DFT results

With DFT-LDA, we obtain for Y3CuAg2Sn3 (P-62m) an average DOS within approximately ±0.2 eV of the Fermi level of 0.634 states/eV per atom.

With r2SCAN meta-GGA, we obtain for Nb4Sn3 (I4/mmm) an average DOS within approximately ±0.2 eV of the Fermi level of 0.619 states/eV per atom.

Calculations on SrTaO3 (I4/mcm) (+0.5% uniaxial strain along [110]) with WC yield an average DOS within approximately ±0.2 eV of the Fermi level of 0.244 states/eV per atom.

Calculations on Sc3S4 (C2/m) with DFT-LDA yield an average DOS within approximately ±0.2 eV of the Fermi level of 0.309 states/eV per atom.

Calculations on Au3Mg (I4/mmm) with BEEF-vdW yield an average DOS within approximately ±0.2 eV of the Fermi level of 0.297 states/eV per atom and an average v_F of 12.34 10⁵ m/s.

Calculations on Ti2Ag (I4/mmm) (+1.5% uniaxial strain along [100]) with DFT-LDA yield an average DOS within approximately ±0.2 eV of the Fermi level of 0.679 states/eV per atom and an average v_F of 3.298 10⁵ m/s.

With HLE17, we obtain for Mn2Fe3Co2 (Cm) an average DOS within approximately ±0.2 eV of the Fermi level of 0.593 states/eV per atom, a near-E_F spin polarization of -65.57 % and a highest spin magnetic moment among all atomic sites of 3.559 Bohr magnetons.

With optB88-vdW, we obtain for Co4RhAl5 (P4/mmm) (remark: doubtful) an average DOS within approximately ±0.2 eV of the Fermi level of 0.459 states/eV per atom.

Calculations on VSn (I4/mmm) with DFT-LDA yield an average DOS within approximately ±0.2 eV of the Fermi level of 0.843 states/eV per atom and an average v_F of 2.875 10⁵ m/s.

Calculations on Ga5As2Bi3 (I-4m2) (on the lattice of Ga5As2Sb3) with DFT-LDA yield an average DOS within approximately ±0.2 eV of the Fermi level of 0.058 states/eV per atom.

With HSE06 hybrid DFT, we obtain for TaAg2 (Immm) (remark: doubtful) an average DOS within approximately ±0.2 eV of the Fermi level of 0.207 states/eV per atom.

With DFT-LDA, we obtain for WGeO4 (P4/mmm) (at 6 GPa) an average DOS within approximately ±0.2 eV of the Fermi level of 0.514 states/eV per atom.

Calculations on NiRuCu3 (Imm2) (+2.25% shear strain between [010] and [100]) with r2SCAN meta-GGA yield an average DOS within approximately ±0.2 eV of the Fermi level of 0.878 states/eV per atom, an energy relative to the unstrained structure of 2.296 meV atom⁻¹ and a shearing stress of 2.783 GPa.

With OFR2, we obtain for Nb5W2 (R-3m) an average DOS within approximately ±0.2 eV of the Fermi level of 1.031 states/eV per atom.

With HSE12s+SOC, we obtain for Nb2SnTe6 (C2/m) an average DOS within approximately ±0.2 eV of the Fermi level of 0.413 states/eV per atom.

Calculations on UFe3B2 (P6/mmm) (+1.5% biaxial strain in the (0001) plane) with r2SCAN meta-GGA yield an average DOS within approximately ±0.2 eV of the Fermi level of 0.491 states/eV per atom, an energy relative to the unstrained structure of 8.401 meV atom⁻¹ and a mean in-plane normal stress in the tension-positive convention of 8.238 GPa.

With DFT-LDA, we obtain for SrZnSn (P-6m2) an average DOS within approximately ±0.2 eV of the Fermi level of 0.442 states/eV per atom.

Calculations on RbSmO2 (R-3m) with vdW-DF2 yield an average DOS within approximately ±0.2 eV of the Fermi level of 1.209 states/eV per atom, an average v_F of 0.417 10⁵ m/s, a near-E_F spin polarization of 100 % and a highest spin magnetic moment among all atomic sites of 4.963 Bohr magnetons.

With r2SCAN meta-GGA, we obtain for YGa (Cmcm) an average DOS within approximately ±0.2 eV of the Fermi level of 0.739 states/eV per atom and an average v_F of 3.147 10⁵ m/s.

Calculations on Cu2HgPbSe2Te2 (C2) with HSE06 hybrid DFT yield an average DOS within approximately ±0.2 eV of the Fermi level of 0.078 states/eV per atom.

With DFT (PBEsol), we obtain for Ta4Mo3 (I4/mmm) (-2% uniaxial strain along [100]) an average DOS within approximately ±0.2 eV of the Fermi level of 0.760 states/eV per atom, an energy relative to the unstrained structure of 5.402 meV atom⁻¹ and an applied uniaxial stress (σ > 0 for tension) of -5.654 GPa.

With r2SCAN meta-GGA, we obtain for In4As3 (R-3m) (at 4 GPa) an average DOS within approximately ±0.2 eV of the Fermi level of 0.399 states/eV per atom.

Calculations on Ni6IrPt (P4/mmm) (on the lattice of Rh6IrPt) with r2SCAN meta-GGA yield an average DOS within approximately ±0.2 eV of the Fermi level of 1.225 states/eV per atom, a near-E_F spin polarization of -72.53 % and a highest spin magnetic moment among all atomic sites of 1.050 Bohr magnetons.

With MS2, we obtain for MnAu2Sn (Fm-3m) an average DOS within approximately ±0.2 eV of the Fermi level of 0.263 states/eV per atom, an average v_F of 9.382 10⁵ m/s, a near-E_F spin polarization of -37.69 % and a highest spin magnetic moment among all atomic sites of 4.030 Bohr magnetons.